| crystal | case | method | remark | result |
|---|---|---|---|---|
| *HCHO → *CH2 + *O on CH2CHCH2*-precovered Rh(111), 3.0 CH2CHCH2* nm⁻² | slab cell with a surface area of 1.01 nm² | rev-vdW-DF2 | not checked against measurements | reaction energy with each species adsorbed separately -0.21 eV |
| Ge(110) with a single hydrogen atom chemisorbed on each first-layer germanium atom | etch step H(g) → H (on the site's own Ge), with the surface's Ge-Ge parted (the first reaction of H• near the Ge-Ge chain bond of (*Ge)(*GeH)2GeH), A_cell = 1.36 nm² | HSE06-D3(BJ)//r²SCAN+rVV10 with a ωB97M-V cluster correction | not checked against measurements | product energy relative to the separated reactants -1.02 eV |
| low-density amorphous SiO2 network | reaction Si-O + HCl → Si-Cl + H-O of one molecule with one Si-O bond, site selected as typical, Si–O distance 1.62 Å, first shell of 4 O for the attacked Si and 2 Si for the leaving O, Si–O–Si = 129° | r²SCAN on r²SCAN+rVV10 geometries | the same calculation in r2SCAN+rVV10 missed its lab check on reaction energies; the glass is a bond-switching model | net reaction energy E_rxn (reference: molecule in vacuum and empty glass matrix, negative values favorable) 1.22 eV |
| SiH2I2(ads) → SiH2I(ads) + I(ads) on WSi2(112) (tetragonal, Si termination, O precoverage 12.9 nm⁻²) | slab cell with a surface area of 1.24 nm² | RPBE//rev-vdW-DF2 | not checked against measurements; the surface itself rearranges; it may split as it lands; may include a further rebuilding of the surface | reaction energy with each species adsorbed separately 0.19 eV |
| the reaction MoH2Cp2* + H* → MoH2(Cp)* + CpH* on Mo(111) | - | RPBE//rev-vdW-DF2 | this method puts whole depositions too far uphill; an adsorbate's ring lies on the surface, and has nearly left its metal | reaction energy with each species adsorbed separately -0.34 eV |
| reaction Ti(N(CH3)2)3(Cp)* + H* → Ti(N(CH3)2)3* + CpH* on N/Ti-terminated TiN(100) | - | r²SCAN+rVV10//rev-vdW-DF2 | this method puts whole depositions too far uphill | reaction energy with each species adsorbed separately -0.49 eV |
| surface step SiH3CH3(ads) → CH3(ads) + SiH3(ads) on Co/Si-terminated CoSi(100) with a preadsorbed Cl coverage of 8.5 nm⁻² | slab cell with a surface area of 1.17 nm² | rev-vdW-DF2 | not checked against measurements; the surface itself rearranges | reaction energy with each species adsorbed separately 1.28 eV |
| HfNF2(a) → HfNF(a) + F(a) on HfN(100)-Hf/N | - | RPBE//rev-vdW-DF2 | this method puts whole depositions too far uphill | reaction energy with each species adsorbed separately 0.17 eV |
| surface step MoO2Br2* + SiCl3* → MoO2Br* + SiBrCl3* on the silicon-terminated (110) face of Mo5Si3 | - | RPBE//rev-vdW-DF2 | this method puts whole depositions too far uphill | reaction energy with each species adsorbed separately 0.26 eV |
| reaction Ti(CH3CH(CH3)O)4* + H* → Ti(CH3CH(CH3)O)3* + CH3CH(CH3)OH* on Si/Ti-terminated C54-TiSi2(131) (axes a < b < c) | - | RPBE//rev-vdW-DF2 | this method puts whole depositions too far uphill | reaction energy with each species adsorbed separately -1.20 eV |
| the reaction H2* + I* → HI* + H* on Al-terminated θ-CuAl2(001) precovered with 6.8 I per nm² | 1.46 nm² cell | optB88-vdW//rev-vdW-DF2 | not checked against measurements; the surface itself rearranges | reaction energy with each species adsorbed separately 0.16 eV |
| HfSi(210) surface reaction SiI3N(CH3)2* → SiI2N(CH3)2* + I* (Si-terminated slab, cell edges b < c < a) | - | rev-vdW-DF2 | not checked against measurements; an adsorbate has partly split | reaction energy with each species adsorbed separately -1.11 eV |
| the reaction Pt(CH3)3(Cp)* + H* → Pt(CH3)3* + CpH* on Pt(111) | - | r²SCAN+rVV10//rev-vdW-DF2 | this method puts whole depositions too far uphill | reaction energy with each species adsorbed separately -2.42 eV |
| N2H4* → NH2NH* + H* on acac-precovered Ir(111) (1.9 acac/nm²) | 1.61 nm² cell, acac: acetylacetonate | optB88-vdW//rev-vdW-DF2 | not checked against measurements | reaction energy with each species adsorbed separately 0.00 eV |
| decomposition of surface-bound CH3C(CH3)OH to surface-bound CH3C(CH2)OH and hydrogen adatom on W(110) | - | optB88-vdW//rev-vdW-DF2 | not checked against measurements | reaction energy with each species adsorbed separately -0.77 eV |
| the reaction SiH3Cl* → SiH3* + Cl* on Si-terminated NiSi2(111) precovered with 5.2 CH2CHCH2 per nm² | 1.15 nm² cell | RPBE//rev-vdW-DF2 | not checked against measurements; the surface itself rearranges; the layer has a lower arrangement that the search missed; the search may have missed a lower arrangement of the layer | reaction energy with each species adsorbed separately 0.64 eV |